| Compound | Symmetry | System | Theory | Remark | Result | measured |
|---|---|---|---|---|---|---|
| zincblende ZnS | - | +3% shear deformation between [110] and [001] | HSE06@PBE | - | calculated minimum direct energy gap 3.297 eV | unstrained ZnS (β, F-43m): band gap 3.6 eV (0 K) |
| TiSeTe | - | two-dimensional crystal | DFT (r2SCAN) | - | average nearest-neighbor distance 2.645 Å; out-of-plane distance between the outermost atoms 3.347 Å; a-axis length 3.632 Å; average Ti-site bond length (6 nearest neighbors) 2.688 Å | - |
| Nb2CN | C2/m | +3% uniaxial strain along [100] | DFT-PBE | - | density of states N(E) averaged over approximately E_F ± 0.4 eV 0.366 states/eV per atom; E_strain 13.08 meV atom⁻¹; uniaxial stress σ (positive in tension) 11.97 GPa | - |
| ordered ScGa0.5Al0.5O3 | P-6m2 | - | GW (G₀W₀@PBEsol) | - | calculated band gap 5.16 eV | - |
| rhombohedral Bi2Se3 | R-3m | biaxial ε_∥ = +1.6%, (0001) plane | GFN1-xTB (tight binding) | - | E_strain 3.051 meV atom⁻¹; ⟨σ_∥⟩ (tension positive) 1.167 GPa | - |
| Ta2O5 | Cmmm | +1.5% shear deformation between [010] and [100] | PET-OMat-S+D3(BJ) (machine-learned potential) | - | E_strain 0.143 meV atom⁻¹; shear stress 0.196 GPa | - |
| orthorhombic GeS | Pnma | +3% biaxial (100) strain at constant perpendicular cell length | GW (G₀W₀@PBE) | - | calculated band gap 1.82 eV | unstrained GeS (Pnma): band gap 1.6 eV |
| AgAuF4 | I4/mcm | - | vdW-DF-cx | - | calculated band gap 0.61 eV | - |
| CdCl2 | - | sheet, +3% uniaxial strain in its plane, at right angles to a shortest lattice vector, other dimensions held | SevenNet-0+D3(BJ) (machine-learned potential) | - | frequency of the lowest Γ-point optical mode (negative values denote imaginary frequencies) 108.9 cm⁻¹ | - |
| CaSnSe2 | R-3m | +2.25% biaxial (11-20) strain at constant perpendicular cell length | DFT-PBE | - | electron effective mass m* 0.20 m_0 | - |
| ordered In0.5GaAl0.5Se3 | R3 | - | DFT-PBEsol | - | crystal density 5.687 g/cc; average nearest-neighbor distance 2.541 Å; a-axis length 6.566 Å; unit-cell parameter c 17.72 Å; first-shell ⟨d⟩ at the Se site 2.601 Å | - |
| ordered Sn0.5Ge0.5O | P4/nmm | uniaxial ε_[110] = +3%, ε_⊥ = 0 | rev-vdW-DF2 | - | E_strain 7.958 meV atom⁻¹; uniaxial stress σ (positive in tension) 5.452 GPa | - |
| ordered W0.5Mo0.5N | P3m1 | biaxial ε_∥ = +1.5%, (0001) plane | DFT-PBE | doubtful | E_strain 8.145 meV atom⁻¹ | - |
| Hf2ZrSi2N5 | I4/mmm | - | PET-OMat-S (machine-learned potential) | - | atomic volume 10.9 Å3/atom | - |
| SrMg2Bi2 | P-3m1 | cell parameters taken from CaMg2Bi2 | hybrid DFT (HSE06) | - | calculated minimum direct energy gap 1.252 eV | - |
| ZrW3Si4 | Cmc21 | - | DFT-PBEsol | - | formation energy from the elements -0.23 eV/atom | - |